Calculated properties

* Fr$_8$Au$_5$S (I-4): r2SCAN volume 46.0 Å^3/atom
* Ba2MnHfSe5 (Cmc21): HSE06 calculated minimum direct band gap 1.56 eV, calculated electronic band gap E$_g$ with SOC included 1.40 eV
* ScSn (Cmcm): r2SCAN N(E$_F$) 0.57 per eV per atom
* Sr$_2$AuZn$_7$ (P-4m2): r2SCAN CIE L* 88, CIE a* 1, b* value 2, C* (CIELAB color) 3
* orthorhombic K2TiGeS5 (No. 36): r²SCAN+rVV10 conduction-band effective mass 2.10 m0
* Sr$_5$TeSe$_4$ (I4/m): r²SCAN+rVV10 conduction-band effective mass 0.39 m0
* Sr$_2$PtCu$_3$Sn$_4$ (P-4m2), 119Sn Mössbauer spectroscopy: r2SCAN mean IS (vs. CaSnO$_3$ or SnO$_2$) 1.90 mm/s
* Pt$_5$Zn$_2$Ga (Pbam): r2SCAN real part of the dielectric function at 633 nm -14, imaginary permittivity ε″ at 633 nm 29
* PrPt$_4$B (P6/mmm): r2SCAN Pr 5d orbital occupancy per atom 2.0, band center ε_5d − E$_F$ of occupied Pr states -3.45 eV, Pt 5d orbital occupancy per atom 8.9, band center ε_5d − E$_F$ of occupied Pt states -3.65 eV, B 2p orbital occupancy per atom 2.5, band center ε_2p − E$_F$ of occupied B states -5.38 eV
* RbSb2S4 (P-1): r²SCAN+rVV10 shortest S–S bond length 2.09 angstrom, shortest Sb–S bond length 2.42 angstrom, shortest Rb–S bond length 3.36 angstrom
* Ruddlesden-Popper Ba$_2$ZrS$_4$: r²SCAN+rVV10 shifted to the HSE06 gap refractive index for 589 nm light polarised normal to the c axis 2.80, refractive index n$_c$ at 589 nm 2.77
* Cs$_2$ZrTe$_3$ (Cmcm): r²SCAN+rVV10 energy above the hull (EAH) 0.0 meV atom⁻¹, cohesive energy E$_c$ 3.78 eV atom⁻¹, D$_{calc}$ 4.64 g/cm³, SOC-corrected formation energy -1.263 eV atom⁻¹
* CoRh3Ir12 (P4/mmm): HSE06 calculated band gap 0.00 eV
* K$_2$CaSnSe$_4$ (I-42m): r²SCAN+rVV10 abs(C$_Q$) for Ca 2.66 MHz, Ca NQR frequency ν$_{NQR}$ (highest line) 0.570 MHz, V$_{zz}$ at the Sn nucleus -2.12 ×10²¹ V/m², EFG asymmetry parameter η at the Sn site 0.00, V$_{zz}$ at the Se nucleus 33.2 ×10²¹ V/m², EFG asymmetry parameter η at the Se site 0.10
* ZrSn2F8 (C2/m): r²SCAN+rVV10 calculated band gap 4.13 eV
* C$_3$H$_9$AsN$_6$O$_4$ (P-1): r²SCAN+rVV10 elastic constant C$_{45}$ 3.1 GPa, elastic constant C$_{46}$ 4.5 GPa, elastic constant C$_{56}$ -5.9 GPa